2-atom Ti cluster on Ru(0001), with a full layer of H in fcc hollows, minimum-energy geometry found, adsorbate–surface reaction allowed
functional: PBEsol
remark: the same calculation in r2SCAN+rVV10 missed its lab check; it reacts with the surface, and a lower structure may well be missing
binding energy per atom relative to isolated adatoms (positive = bound): 0.36 eV
energy per atom relative to the bulk metal: -0.28 eV
E_b = (E_slab + n E_atom − E_cluster/slab)/n: 6.11 eV

initially bare Si0.5Ge0.5(100), with buckled dimers (p(2×2)), after adsorbing 8.2 Br per nm², reaction HBr(g) → Br(surface) + 1/2 H2(g), surface unit cell of 1.23 nm²
functional: rev-vdW-DF2//r²SCAN+rVV10
remark: r2SCAN+rVV10 missed its lab check on metals; a rebuilt layer, which a real surface needn't reach; one random arrangement of the alloy
coverage-averaged reaction energy, 0 → this coverage: -1.26 eV

the reaction SiHCl2* → SiCl2* + H* on Si-terminated C54-TiSi2(111)
functional: RPBE//rev-vdW-DF2
remark: not checked against measurements
reaction energy with each species adsorbed separately: -0.09 eV

Si4O5N2 glass, one He atom, site of lowest insertion energy in one supercell, nearest atom of the unperturbed glass 2.86 Å from its center, tightest contact He–O 2.87 Å, thermal motion neglected
functional: r²SCAN+rVV10
remark: a learned potential made the glass
rigid-host harmonic ω_max of the guest: 150 cm-1
harmonic vibrational frequency of the guest's 2nd highest mode with the glass atoms frozen: 110 cm-1
harmonic wavenumber ν̃ of the 3rd highest guest mode in a rigid glass matrix: 70 cm-1

gas-phase reaction Ga(OtBu)3 + HF → GaF(OtBu)2 + tBuOH
functional: transition-state theory on r²SCAN-D4//ωB97M-V
remark: not checked against measurements; the saddle lies below the separated products; the reactants first form a complex; the barrier from the reactants' complex may be much higher; at the collision or kT/h limit
log10 of the reaction frequency per molecule (s⁻¹) in 100 Pa of co-reactant at 400 °C: 6.9

TiO2(001) (anatase, hydroxylated, terminal OH at 4.7 nm⁻²), surface Ti atom (bonded to 5 O, and to N of the adsorbate; 1.5 Å below the adsorbate-free surface's top heavy atom) beside the adsorbed product of the step O-H* + O-Ti(NMe2)3* → (O)2Ti(NMe2)2* + HNMe2 (earlier: Ti(NMe2)4 binds at O-H and loses NMe2 as HNMe2), surface coverage 0.78 nm⁻²
functional: r²SCAN on r²SCAN+rVV10 geometries
remark: the real surface's full reconstruction is left out; the product may have lower forms
net Bader charge of the titanium atom in the ground state: 2.29 e

a shorted capacitor of tetragonal (P4mm) KNbO3 (001) between SrO-ended SrNbO3(001) electrodes, 17 cation planes thick, ending in NbO2, cubic perovskite SrNbO3 strained to fit the film, abrupt single-domain model, planes counted from the interface that the polarization points away from
functional: r²SCAN+rVV10
remark: not checked against measurements
out-of-plane polar cation–anion displacement in cation layer 7: 0.13 Å
out-of-plane polar cation–anion displacement in cation layer 8: 0.07 Å
out-of-plane polar cation–anion displacement in cation layer 9: 0.07 Å
out-of-plane polar cation–anion displacement in cation layer 10: 0.02 Å
out-of-plane polar cation–anion displacement in cation layer 11: -0.01 Å
out-of-plane polar cation–anion displacement in cation layer 12: -0.04 Å

V_O near the a-HfO2/a-Al2O3 interface, d = 5.1 Å from interface 2 into a-Al2O3, local coordination 3 × Al
functional: r2SCAN
remark: one site in one model; not converged with the cell's size; a lower structure may be missing; the same calculation in HSE06 missed its lab check
U_eff = E(q+1) + E(q−1) − 2E(q) at q = +1: -0.36 eV

clean amorphous InGaZnO4 surface, surface O atom (bonded to Ga and 2 Zn; 2.6 Å below the adsorbate-free surface's top heavy atom) beside intact adsorbed Ru(EtCp)2, surface coverage 0.86 nm⁻²
functional: r²SCAN on r²SCAN+rVV10 geometries
remark: one small patch, and a learned potential made the glass; a bond of the surface opens
net Bader charge of the oxygen atom in the ground state: -1.27 e
Bader charge on O in the core-hole state, including the charge of the hole: -0.79 e

reaction AlH(CH3)2* → AlH(CH3)* + CH3* on Al-terminated γ-TiAl(110)
functional: harmonic transition-state theory on rev-vdW-DF2
remark: this method missed its lab check on barriers; only an estimate, as no saddle converged
log10(k_f/s⁻¹) at 200 °C: 9.3
log10(k_f/s⁻¹) at 300 °C: 9.9
log10(k_f/s⁻¹) at 400 °C: 10.3
log10 of the reverse reaction rate per site in s⁻¹ at unit coverages and 300 °C: 9.8
log₁₀ of the surface reaction probability per collision from the gas phase at 300 °C: 0.0

alloy Cu0.917Ni0.083 with atoms randomly distributed on an fcc lattice
functional: r2SCAN
lattice constant a: 3.565 Å
⟨r_Cu-Cu⟩, mean bond length: 2.523 Å
average Cu-Ni nearest-neighbor distance: 2.511 Å
⟨r_Ni-Ni⟩, mean bond length: 2.489 Å

LaPd (space group Cmcm), (011) single crystal, transport along [100], fully diffuse surface scattering (p = 0)
functional: r²SCAN + a Boltzmann size-effect model
remark: not checked against measurements; its bulk resistivity comes from a calculation that missed its lab check
295 K resistivity of a 5 nm-thick film: 33.7 micro-ohm cm
295 K resistivity of a 10 nm-thick film: 28.4 micro-ohm cm
295 K resistivity of a 20 nm-thick film: 25.7 micro-ohm cm